DFT results

gas-phase silylation Cu(Me-amd) + Si2H6 → Cu(SiH3) + SiH3N(C(CH3)(NCH3))(CH3), Me-amd: N,N'-dimethylacetamidinate; ωB97X-D3(BJ); r(Cu–Si) for the bond formed in the first product 2.25 Å; Mayer bond order (MBO) of the newly formed Cu–Si bond in the first product 1.07; charge on Cu in the first product from Hirshfeld population analysis 0.23 e; Si-N bond length in the second product (bond formed by the reaction) 1.76 Å; Si–N Mayer bond order in the second product (new bond) 1.14; q(Si) (Hirshfeld, second product) 0.32 e